Computed values

Crystal; Space group; Method; Density of states within about 0.2 eV of the Fermi level [states/eV per atom]; Mean Fermi velocity [10⁵ m/s]
Mo-Ni-Rh compound Mo2NiRh; Pmm2; AM05; 0.758; 4.003